Computed values

[r2SCAN+D3(BJ)] SbSBr (#62), at the lattice parameters of SbSI: mean electron effective mass = 0.48 electron masses
[GLLB-SC] ordered ZnS0.625Se0.375 (#156): mean electron effective mass = 0.17 electron masses
[PBE+D3(BJ)] Ga8Te2Se3S3 (P3m1) (remark: doubtful: the gap is so narrow that the bands may be inverted): mean electron effective mass = 0.12 electron masses
[GLLB-SC] ordered In0.25Ga0.75Se (#8): mean electron effective mass = 0.14 electron masses
[PBEsol] ordered Cd0.5Zn0.5Te (#25), +0.5% biaxial strain parallel to (001): mean electron effective mass = 0.06 electron masses
[vdW-DF2] monoclinic AlGaO3, -1% biaxial strain parallel to (001): mean electron effective mass = 0.33 electron masses
[r2SCAN+rVV10] HfGeSi2O8 (#156): mean electron effective mass = 0.66 electron masses
[LDA] In2ClI (Amm2), +3.6% biaxial strain in the (001) plane (remark: doubtful: the k-points may have missed a band edge, or a crossing of bands): mean electron effective mass = 0.33 electron masses
[PBE] K3Cu3As2 (R-3m), +1.5% biaxial strain in the (0001) plane: mean electron effective mass = 0.44 electron masses
[PW91] In4GaAlN6 (P3m1) (remark: doubtful: the gap is so narrow that the bands may be inverted): mean electron effective mass = 0.05 electron masses
[PBEsol] YF3 (#225): mean electron effective mass = 0.83 electron masses
[LDA] ordered Ga0.875Al0.125N (#8): mean electron effective mass = 0.18 electron masses
[optB88-vdW] monoclinic HfO2 (#14): mean electron effective mass = 1.48 electron masses
[GLLB-SC] Al4GaInP6 (#21), -0.75% [010] uniaxial strain (remark: doubtful): mean electron effective mass = 0.36 electron masses
[PW91] ZrSiO4 (#65), P = 6 GPa: mean electron effective mass = 0.59 electron masses
[RPBE] Sr2GaNbO6 (Fm-3m) (remark: doubtful): mean electron effective mass = 1.24 electron masses